DFT results

compound & space group & case & theory & remark & result \\
\hline
Fe3Co2Ni7(001) & C2 & 6.0 Å film & BEEF-vdW & - & magnetic moment per atom 1.37 Bohr magnetons per atom \\
InGaBi2 & - & (110) slab, about 13 Å thick (on the ordered crystal's own axes), with As for the outermost Bi & PBEsol & - & work function Φ 4.23 eV \\
Zr4AuAs(101) & P4/mcc & 4.2 Å film & LDA & doubtful: it includes the strain energy of another functional's geometry & γ_surf 1.90 J m-2 \\
LuAu3 & - & (100) slab, about 7 Å thick & PBEsol & - & lattice parameter a 5.053 Å; cell parameter along the b axis 5.954 Å; average nearest-neighbour interatomic distance 2.891 Å; thickness excluding van der Waals radii 4.948 Å \\
TaNb2MoCo8 & P3m1 & rhodium replacing cobalt (site 2 of 4), 1 in 24 & BEEF-vdW & - & N(E) within ~0.4 eV of EF 1.463 states/eV per atom; DOS spin polarization near EF -6.68 %; net μ_spin per cell 10.14 Bohr magnetons; maximum spin magnetic moment on a single atom 0.835 Bohr magnetons \\
La2Pd6Al & R-3m & (0001) surface, 5.8 Å film & PBEsol & - & work function Φ 4.22 eV \\
La2AsTe(110) & P4/mmm & 9.4 Å film & vdW-DF2 & doubtful: it includes the strain energy of another functional's geometry & γ_surf 0.45 J m-2 \\
Ti6Ga2O & Fm-3m & - & r2SCAN & - & lattice parameter a 8.091 Å; density ρ 5.550 g/cm^3; average nearest-neighbour interatomic distance 2.271 Å; minimum distance between any two atoms 2.102 Å \\
Ir4Al & - & (100) slab, about 9 Å thick ({310} on the underlying cubic axes), with Cu for the outermost Ir & HSE06 & - & N(E) within ~0.2 eV of EF 0.519 states/eV per atom \\
Pd5Au2Cu & I4/mmm & neutral antisite palladium on the gold sublattice, 32-atom cell, from the pure elements & PBEsol & - & defect formation enthalpy ΔHf 0.27 eV \\
Pb5Cd2Se2Te5 & Cm & Sb substituting for Te (site 2 of 5), 1 in 15 & PBEsol & - & lattice parameter a 7.617 Å; cell parameter along the b axis 4.379 Å; unit-cell edge length c 25.22 Å; mean distance between the dopant and its 6 nearest neighbours 3.042 Å; change in average atomic volume -0.455 % \\
BaPdAgZn & R3m & - & optB86b-vdW & - & calculated electronic band gap 0.00 eV \\
HfNiSi3 & Cmmm & (100) surface, 7.7 Å film & vdW-DF2 & - & calculated electronic band gap 0.00 eV \\
UScS3 & Cmcm & - & PBEsol & - & N(E) within ~0.4 eV of EF 1.308 states/eV per atom; DOS spin polarization near EF 81.77 %; maximum spin magnetic moment on a single atom 2.027 Bohr magnetons \\
Sr2Bi2O2Se3 & C2/m & - & HSE12 & - & calculated electronic band gap 1.87 eV \\
Sc12GaAl3 & P4/mmm & neutral scandium vacancy (site 3 of 5), 32-atom cell, from the pure elements & r2SCAN+SOC & doubtful: it includes the strain energy of another functional's geometry & defect formation enthalpy ΔHf 1.50 eV \\
FeCo4Ni4 & I4/mmm & (001) surface, 6.9 Å film & r2SCAN & - & magnetic moment per atom 1.49 Bohr magnetons per atom \\
CrIrNi & - & (010) slab, about 8 Å thick (on the ordered crystal's own axes), with Mn for the outermost Cr & PBEsol & doubtful & N(E) within ~0.2 eV of EF 0.969 states/eV per atom; DOS spin polarization near EF 10.07 %; maximum spin magnetic moment on a single atom 2.683 Bohr magnetons \\
CoPt2Pd(11-20) & R-3m & 5.4 Å film & HSE06 & - & calculated electronic band gap 0.00 eV \\
Y3Sc2InN6 & P-3m1 & neutral nitrogen interstitial, 36-atom cell & r2SCAN+D3(BJ) & - & calculated energy separation between the highest filled and lowest empty states 0.000 eV \\
HfPd14Ag & P4/mmm & neutral palladium vacancy (site 1 of 5), 32-atom cell, from the pure elements & PBEsol & - & defect formation enthalpy ΔHf 1.75 eV \\
MoWS2Se2 & P2/m & - & LDA & doubtful: it includes the strain energy of another functional's geometry & mixing enthalpy with respect to Pnnm WSSe and Pnnm MoSSe -1.803 meV per atom \\
delta-Pd2Al3 & P-3m1 & Nb substituting for Pd, 1 in 18 & r2SCAN & - & substitution energy E_sub 3.72 eV \\
orthorhombic SiS2 & Ibam & - & r2SCAN+rVV10 & - & calculated widest band gap in the vicinity of the Fermi level 3.089 eV; calculated energy separation between the highest filled and lowest empty states 3.089 eV \\
Pt6AuCu5 & Immm & - & r2SCAN & - & cell volume per atom 14.0 Å³/atom \\
MgNb2Rh3(110) & P4/mmm & 4.1 Å film & r2SCAN & - & γ_surf 1.96 J m-2 \\
HfPdNiAl & P6_3mc & neutral antisite palladium on the hafnium sublattice, 32-atom cell & r2SCAN+rVV10 & - & N(E) within ~0.4 eV of EF 0.524 states/eV per atom \\
MgCoZn12(110) & C2/m & 11.7 Å film & HISS & doubtful: it includes the strain energy of another functional's geometry & γ_surf 1.17 J m-2 \\
LiGaPb2O6 & P-31m & - & PBEsol & without LO-TO splitting & top zone-centre optical mode 660 cm-1 \\
CsTe & Pbam & bismuth replacing tellurium, 1 in 16 & r2SCAN & - & calculated energy separation between the highest filled and lowest empty states 0.453 eV \\
La4BiAs2 & P2_1/m & phosphorus replacing arsenic, 1 in 8 & HSE06 & - & N(E) within ~0.4 eV of EF 0.602 states/eV per atom \\
In9GaSn2 & P4/mmm & neutral antisite indium on the tin sublattice, 24-atom cell & LDA & - & N(E) within ~0.4 eV of EF 0.486 states/eV per atom \\